Computed values

PbTiO3 perovskite, (110) film at +2% biaxial strain, space group P1, pseudocubic axes a ≤ b, single domain at 0 K and fixed strain
functional: r2SCAN+rVV10 with PBEsol's Born charges and ε∞
remark: this method missed its lab check; the cell is polar, so this may be a frozen ferroelectric's response
minimum eigenvalue of the total (electronic + ionic) dielectric tensor: 22.0
intermediate principal value of the static permittivity tensor: 85.9
highest principal value of the static permittivity tensor: 191

Sr/Hf co-doped BaTiO3 perovskite (2 Sr replacing Ba and 2 Hf replacing Ti per 8 f.u.), one quasi-random cell, stress-free, space group Cm, pseudocubic axes a ≤ b ≤ c, single domain at 0 K and fixed strain
functional: DFT-LDA
remark: the same calculation in r2SCAN+rVV10 missed its lab check; the cell is polar, so this may be a frozen ferroelectric's response
minimum eigenvalue of the total (electronic + ionic) dielectric tensor: 33.5
intermediate principal value of the static permittivity tensor: 73.0
highest principal value of the static permittivity tensor: 74.8

SrTiO3 (perovskite, 8 f.u.) with Er-for-Ti substitution (×2) and O vacancy (×1), lowest arrangement found, stress-free, space group P1, pseudocubic axes a ≤ b ≤ c, single domain at 0 K and fixed strain
functional: DFT-LDA
remark: the same calculation in r2SCAN+rVV10 missed its lab check; the cell is polar, so this may be a frozen ferroelectric's response; omits the quantum motion that keeps real SrTiO3 non-polar
minimum eigenvalue of the total (electronic + ionic) dielectric tensor: 25.6
intermediate principal value of the static permittivity tensor: 35.4
highest principal value of the static permittivity tensor: 48.5

Dy-doped rutile TiO2 with 1 Dy replacing Ti and 1 interstitial H per 16 formula units, lowest arrangement found, stress-free, space group P1, the ideal rutile cell's axes a ≤ b, single domain at 0 K and fixed strain
functional: DFT-LDA
remark: the same calculation in r2SCAN+rVV10 missed its lab check; the rutile cell can't hold a distortion that may lower it; the cell is polar, so this may be a frozen ferroelectric's response; undoped rutile TiO2 comes out much too soft
minimum eigenvalue of the total (electronic + ionic) dielectric tensor: 122
intermediate principal value of the static permittivity tensor: 152
highest principal value of the static permittivity tensor: 238